Calculated properties

[PET-OMat-S (machine-learned potential)] Pt2Cu2Al (I4/mmm): shear modulus (VRH average) = 61.16 GPa, VRH Young's modulus = 164.1 GPa, elastic constant C11 = 283.0 GPa, elastic constant C12 = 100.6 GPa, elastic constant C13 = 155.9 GPa, elastic constant C33 = 180.1 GPa
[DFT-PBEsol] ordered GaP0.2Sb0.8 (#44): shear modulus (VRH average) = 33.59 GPa, VRH Young's modulus = 83.85 GPa, Poisson's ratio (Hill) = 0.248, Vickers hardness HV from an empirical formula = 5.072 GPa, longitudinal sound velocity vl (polycrystalline) = 4.309 km s⁻¹, transverse wave speed cT in a polycrystalline solid = 2.494 km s⁻¹
[PET-OMat-S (machine-learned potential)] ZrTiZn10 (C2/m): shear modulus (VRH average) = 47.78 GPa, VRH Young's modulus = 121.3 GPa, Γ-point frequency of the computational cell's topmost phonon branch = 241.9 cm⁻¹, energy of mixing ΔE_mix (reference states: ZrZn5 and TiZn5, both in space group Cmmm) = 6.061 meV atom⁻¹, Poisson's ratio (Hill) = 0.270, longitudinal sound velocity vl (polycrystalline) = 4.645 km s⁻¹
[PET-MAD-S 1.6 (machine-learned potential)] La4Pt4MgCd (#12): shear modulus (VRH average) = 18.52 GPa, VRH Young's modulus = 51.23 GPa, Γ-point frequency of the computational cell's topmost phonon branch = 247.8 cm⁻¹, energy of mixing ΔE_mix (reference states: La2Pt2Mg and La2Pt2Cd, both in space group Immm) = -3.340 meV atom⁻¹, Poisson's ratio (Hill) = 0.383, longitudinal sound velocity vl (polycrystalline) = 3.093 km s⁻¹